{"compound": "Al4InP4Sb", "space_group": "Imm2", "method": "B1WC", "calculated lowest direct bandgap [eV]": 1.263}
{"compound": "stannite AZTS", "system": "at 1.5 GPa", "method": "HSE06", "calculated lowest direct bandgap [eV]": 1.476}
{"compound": "lanthanum monosilicate", "space_group": "C2/c", "system": "biaxially strained by +1.5% in the (001) plane", "method": "HSE12s", "calculated lowest direct bandgap [eV]": 5.771, "hole effective mass mh* harmonically averaged over directions [m_e]": 1.903}
{"compound": "Ba2PbZr3O9 (barium lead zirconium oxide)", "space_group": "C2", "system": "+3.6% (100) biaxial strain, out-of-plane dimension fixed", "method": "r2SCAN+rVV10", "calculated lowest direct bandgap [eV]": 4.012}
{"compound": "Al2Ga3P4Sb", "space_group": "R3m", "system": "-2.25% (11-20) biaxial strain, out-of-plane dimension fixed", "method": "HSE06", "calculated lowest direct bandgap [eV]": 0.712}
{"compound": "potassium astatide", "space_group": "F-43m", "method": "DSH", "calculated lowest direct bandgap [eV]": 6.160}
{"compound": "La6AgAuO12 (lanthanum silver gold oxide)", "space_group": "C2/m", "system": "biaxially strained by -4.5% in the (001) plane", "method": "rMS-RPBEl", "calculated lowest direct bandgap [eV]": 1.662}
{"compound": "MgAg2SiO4", "space_group": "I-4", "system": "at 6 GPa", "method": "r2SCAN", "calculated lowest direct bandgap [eV]": 1.538}
{"compound": "ScHf2NbO8 (scandium hafnium niobium oxide)", "space_group": "I-4m2", "method": "HSE06", "calculated lowest direct bandgap [eV]": 4.254, "hole effective mass mh* harmonically averaged over directions [m_e]": 2.616}
{"compound": "C5H10CdN4O4S2", "space_group": "P2_12_12_1", "method": "DSH", "calculated lowest direct bandgap [eV]": 6.958}
{"compound": "Tl2Cu2ZrSe4 (thallium copper zirconium selenide)", "space_group": "C2/m", "system": "biaxially strained by +1% in the (001) plane", "method": "HSE06", "calculated lowest direct bandgap [eV]": 1.005}
{"compound": "Zn4Mg4S7Se", "space_group": "P3m1", "system": "biaxially strained by -1.5% in the (10-10) plane", "method": "mBJ", "calculated lowest direct bandgap [eV]": 3.510}
{"compound": "ordered MoS0.5Se1.5", "space_group": "P3m1", "system": "biaxially strained by +1.5% in the (0001) plane", "method": "HSE06@PBE", "calculated lowest direct bandgap [eV]": 1.395}
{"compound": "TaYZnSrO6", "space_group": "F-43m", "method": "HSE06", "calculated lowest direct bandgap [eV]": 4.644, "hole effective mass mh* harmonically averaged over directions [m_e]": 0.675}
{"compound": "calcium metatantalate", "space_group": "P4/mmm", "method": "MN15", "calculated lowest direct bandgap [eV]": 5.958}
{"compound": "KAlTe2 (potassium aluminum telluride)", "space_group": "P4_2/m", "system": "biaxially strained by -3% in the (001) plane", "method": "GW (G0W0 from r2SCAN)", "calculated lowest direct bandgap [eV]": 4.035}